Calculated properties

Within HSE06 on r²SCAN geometries, a Zn atom (neighbours O at 1.86, 1.88 and 2.00 Å; nearest metal Zn at 3.00 Å; 1.99 Å from the defect) at an O vacancy (charge +1; the missing O was bonded to 2 In and 2 Zn; nearest metals Zn at 2.0 Å, In at 2.1 Å, In at 2.3 Å, Zn at 2.5 Å and In at 3.2 Å) in amorphous oxide with a metal composition of In:Ga:Zn = 1:1:2 (remark: not checked against measurements; a learned potential made the glass; the isotropic part lacks core polarization; this form is never the stable one in HSE06) is found to have an isotropic ⁶⁷Zn hyperfine coupling of 41.4 MHz, a principal ⁶⁷Zn hyperfine value (smallest in size) of 35.6 MHz, a principal ⁶⁷Zn hyperfine value (middle in size) of 38.2 MHz and a principal ⁶⁷Zn hyperfine value (largest in size) of 50.3 MHz.

A Zn atom (neighbours O at 1.85, 1.87 and 2.24 Å; nearest metal Zn at 2.67 Å; 2.44 Å from the defect) at an O vacancy (charge +1; the missing O was bonded to 2 In and 2 Zn; nearest metals In at 2.0 Å, Zn at 2.4 Å, In at 2.5 Å, Zn at 2.7 Å and Zn at 2.8 Å) in amorphous In-Zn oxide (In:Zn = 1:3) was studied in r²SCAN (remark: not checked against measurements; a learned potential made the glass; it may ionize in a larger cell; the isotropic part lacks core polarization; this form is never the stable one in HSE06), where its isotropic ⁶⁷Zn hyperfine coupling equals 49.7 MHz, its principal ⁶⁷Zn hyperfine value (smallest in size) equals 42.9 MHz, its principal ⁶⁷Zn hyperfine value (middle in size) equals 49.3 MHz and its principal ⁶⁷Zn hyperfine value (largest in size) equals 56.9 MHz.

A Zn atom (neighbours O at 1.92, 1.99, 2.02 and 2.04 Å; H at 1.74 Å; nearest metal Zn at 2.82 Å; 1.74 Å from the defect) at interstitial H (charge 0; as H on metal; nearest metals Zn at 1.7 Å, Zn at 1.8 Å, Zn at 1.9 Å, Zn at 2.8 Å and Zn at 3.5 Å) in amorphous oxide of Ga and Zn in the atomic ratio 1:2 was studied in HSE06 on r²SCAN geometries (remark: a learned potential made the glass; the structure isn't a minimum in HSE06; the isotropic part lacks core polarization; this form is never the stable one in HSE06), where its isotropic ⁶⁷Zn hyperfine coupling equals -43.4 MHz, its principal ⁶⁷Zn hyperfine value (smallest in size) equals -35.3 MHz, its principal ⁶⁷Zn hyperfine value (middle in size) equals -39.9 MHz and its principal ⁶⁷Zn hyperfine value (largest in size) equals -55.1 MHz.

Within r²SCAN, a Zn atom (neighbours O at 1.97, 1.98, 2.04, 2.06 and 2.15 Å; nearest metal Zn at 2.81 Å; 3.72 Å from the defect) at interstitial H (charge 0; as H on metal; nearest metals Zn at 1.8 Å, Zn at 1.8 Å, In at 3.6 Å, In at 3.6 Å and Zn at 3.6 Å) in amorphous In-Zn oxide (In:Zn = 1:1) (remark: a learned potential made the glass; the isotropic part lacks core polarization; this form is never the stable one in HSE06) is found to have an isotropic ⁶⁷Zn hyperfine coupling of -5.8 MHz, a principal ⁶⁷Zn hyperfine value (smallest in size) of -4.5 MHz, a principal ⁶⁷Zn hyperfine value (middle in size) of -6.0 MHz and a principal ⁶⁷Zn hyperfine value (largest in size) of -7.0 MHz.

A Zn atom (neighbours O at 1.94, 1.99, 2.04 and 2.35 Å; nearest metal Ga at 2.96 Å; 6.34 Å from the defect) at an O vacancy holding one H (charge 0; as H on metal; the missing O was bonded to 1 In, 2 Ga and 1 Zn; nearest metals Ga at 1.8 Å, In at 2.5 Å, Ga at 2.6 Å, Zn at 2.6 Å and Zn at 3.3 Å) in low-density a-InGaZnO4 model with ρ = 5.53 g·cm⁻³ was studied in HSE06 on r²SCAN geometries (remark: not checked against measurements; a learned potential made the glass; it may ionize in a larger cell; the isotropic part lacks core polarization; this form is never the stable one in HSE06), where its isotropic ⁶⁷Zn hyperfine coupling equals 13.7 MHz, its principal ⁶⁷Zn hyperfine value (smallest in size) equals 13.5 MHz, its principal ⁶⁷Zn hyperfine value (middle in size) equals 13.6 MHz and its principal ⁶⁷Zn hyperfine value (largest in size) equals 14.1 MHz.

Within LAK on r²SCAN geometries, a Zn atom (neighbours O at 1.88, 1.95, 2.03 and 2.05 Å; nearest metal Zn at 2.79 Å; 4.51 Å from the defect) at an O vacancy (charge +1; the missing O was bonded to 3 Ga; nearest metals Ga at 1.7 Å, Ga at 1.7 Å, Zn at 3.1 Å, Ga at 3.3 Å and Zn at 3.3 Å) in amorphous oxide with a metal composition of In:Ga:Zn = 1:3:2 (remark: not checked against measurements; a learned potential made the glass; the isotropic part lacks core polarization; this form is never the stable one in HSE06) is found to have an isotropic ⁶⁷Zn hyperfine coupling of 9.2 MHz, a principal ⁶⁷Zn hyperfine value (smallest in size) of 8.1 MHz, a principal ⁶⁷Zn hyperfine value (middle in size) of 8.4 MHz and a principal ⁶⁷Zn hyperfine value (largest in size) of 11.2 MHz.

A Zn atom (neighbours O at 1.88, 1.93 and 1.93 Å; nearest metal Ga at 3.09 Å; 2.0 Å from the defect) at an O vacancy (charge +1; the missing O was bonded to 1 In, 1 Ga and 1 Zn; nearest metals Ga at 2.0 Å, Zn at 2.0 Å, In at 2.9 Å, Ga at 3.1 Å and Ga at 3.2 Å) in amorphous oxide with a metal composition of In:Ga:Zn = 1:2:1 was studied in LAK on r²SCAN geometries (remark: not checked against measurements; a learned potential made the glass; the isotropic part lacks core polarization; this form is never the stable one in HSE06), where its isotropic ⁶⁷Zn hyperfine coupling equals 92.0 MHz, its principal ⁶⁷Zn hyperfine value (smallest in size) equals 84.0 MHz, its principal ⁶⁷Zn hyperfine value (middle in size) equals 86.0 MHz and its principal ⁶⁷Zn hyperfine value (largest in size) equals 107 MHz.

A Zn atom (neighbours O at 1.94, 1.94 and 1.99 Å; nearest metal Zn at 2.63 Å; 1.73 Å from the defect) at an O vacancy (charge +1; the missing O was bonded to 3 Zn; nearest metals Zn at 1.7 Å, Zn at 1.8 Å, Zn at 2.1 Å, Zn at 2.9 Å and Zn at 3.2 Å) in amorphous In-Zn oxide (In:Zn = 1:2) was studied in HSE06 on r²SCAN geometries (remark: not checked against measurements; a learned potential made the glass; it may ionize in a larger cell; the isotropic part lacks core polarization; this form is never the stable one in HSE06), where its isotropic ⁶⁷Zn hyperfine coupling equals 248 MHz, its principal ⁶⁷Zn hyperfine value (smallest in size) equals 237 MHz, its principal ⁶⁷Zn hyperfine value (middle in size) equals 238 MHz and its principal ⁶⁷Zn hyperfine value (largest in size) equals 270 MHz.

A Zn atom (neighbours O at 1.95, 1.99, 2.09, 2.13 and 2.43 Å; nearest metal Zn at 2.95 Å; 2.4 Å from the defect) at interstitial H (charge 0; as H on metal; nearest metals Zn at 1.8 Å, Zn at 2.4 Å, Ga at 2.7 Å, Ga at 2.8 Å and In at 3.3 Å) in amorphous oxide with a metal composition of In:Ga:Zn = 1:3:6 was studied in HSE06 on r²SCAN geometries (remark: a learned potential made the glass; the structure isn't a minimum in HSE06; the isotropic part lacks core polarization; this form is never the stable one in HSE06), where its isotropic ⁶⁷Zn hyperfine coupling equals -13.3 MHz, its principal ⁶⁷Zn hyperfine value (smallest in size) equals -12.2 MHz, its principal ⁶⁷Zn hyperfine value (middle in size) equals -13.4 MHz and its principal ⁶⁷Zn hyperfine value (largest in size) equals -14.2 MHz.

A Zn atom (neighbours O at 1.91, 2.00, 2.05 and 2.16 Å; H at 1.76 Å; nearest metal Zn at 2.88 Å; 1.76 Å from the defect) at interstitial H (charge 0; as H on metal; nearest metals Zn at 1.8 Å, Zn at 1.9 Å, Ga at 2.5 Å, Ga at 3.2 Å and Zn at 3.5 Å) in amorphous oxide of Ga and Zn in the atomic ratio 1:1 was studied in r²SCAN (remark: a learned potential made the glass; the structure isn't a minimum in HSE06; the isotropic part lacks core polarization; this form is never the stable one in HSE06), where its isotropic ⁶⁷Zn hyperfine coupling equals -38.6 MHz, its principal ⁶⁷Zn hyperfine value (smallest in size) equals -24.3 MHz, its principal ⁶⁷Zn hyperfine value (middle in size) equals -37.1 MHz and its principal ⁶⁷Zn hyperfine value (largest in size) equals -54.3 MHz.

A Zn atom (neighbours O at 1.90, 1.93, 1.96 and 2.07 Å; nearest metal Zn at 3.05 Å; 3.33 Å from the defect) at interstitial H (charge 0; as H on metal; nearest metals Zn at 1.8 Å, Zn at 1.8 Å, Ga at 3.1 Å, In at 3.1 Å and Zn at 3.2 Å) in amorphous oxide with a metal composition of In:Ga:Zn = 1:1:4 was studied in r²SCAN (remark: a learned potential made the glass; the structure isn't a minimum in HSE06; the isotropic part lacks core polarization; this form is never the stable one in HSE06), where its isotropic ⁶⁷Zn hyperfine coupling equals -4.7 MHz, its principal ⁶⁷Zn hyperfine value (smallest in size) equals -4.0 MHz, its principal ⁶⁷Zn hyperfine value (middle in size) equals -4.8 MHz and its principal ⁶⁷Zn hyperfine value (largest in size) equals -5.4 MHz.

Within HSE06 on r²SCAN geometries, a Zn atom (neighbours O at 1.92, 1.94 and 2.00 Å; nearest metal Ga at 2.86 Å; 3.33 Å from the defect) at an O vacancy holding one H (charge 0; as H on metal; the missing O was bonded to 1 In and 3 Zn; nearest metals Zn at 1.9 Å, Zn at 2.2 Å, In at 2.2 Å, Zn at 2.4 Å and Zn at 3.2 Å) in amorphous oxide with a metal composition of In:Ga:Zn = 2:1:3 (remark: not checked against measurements; a learned potential made the glass; it may ionize in a larger cell; the isotropic part lacks core polarization; this form is never the stable one in HSE06) is found to have an isotropic ⁶⁷Zn hyperfine coupling of 87.0 MHz, a principal ⁶⁷Zn hyperfine value (smallest in size) of 77.0 MHz, a principal ⁶⁷Zn hyperfine value (middle in size) of 81.0 MHz and a principal ⁶⁷Zn hyperfine value (largest in size) of 102 MHz.

A Zn atom (neighbours O at 1.92, 1.97, 2.00 and 2.00 Å; nearest metal Ga at 3.08 Å; 4.64 Å from the defect) at an O vacancy (charge +1; the missing O was bonded to 1 Ga and 2 Zn; nearest metals Ga at 1.8 Å, Zn at 1.9 Å, Zn at 2.6 Å, Zn at 2.8 Å and Zn at 2.9 Å) in amorphous Ga-Zn oxide (Ga:Zn = 1:5) was studied in r²SCAN (remark: not checked against measurements; a learned potential made the glass; the isotropic part lacks core polarization; this form is never the stable one in HSE06), where its isotropic ⁶⁷Zn hyperfine coupling equals 13.4 MHz, its principal ⁶⁷Zn hyperfine value (smallest in size) equals 12.6 MHz, its principal ⁶⁷Zn hyperfine value (middle in size) equals 12.9 MHz and its principal ⁶⁷Zn hyperfine value (largest in size) equals 14.8 MHz.

Within LAK on r²SCAN geometries, a Zn atom (neighbours O at 1.90, 1.96, 2.00 and 2.22 Å; nearest metal Zn at 3.02 Å; 2.61 Å from the defect) at interstitial H (charge 0; as H on metal; nearest metals Ga at 1.8 Å, Zn at 2.6 Å, Zn at 2.7 Å, Ga at 2.7 Å and In at 3.1 Å) in amorphous oxide with a metal composition of In:Ga:Zn = 5:1:6 (remark: a learned potential made the glass; the isotropic part lacks core polarization; this form is never the stable one in HSE06) is found to have an isotropic ⁶⁷Zn hyperfine coupling of -13.9 MHz, a principal ⁶⁷Zn hyperfine value (smallest in size) of -13.3 MHz, a principal ⁶⁷Zn hyperfine value (middle in size) of -13.9 MHz and a principal ⁶⁷Zn hyperfine value (largest in size) of -14.3 MHz.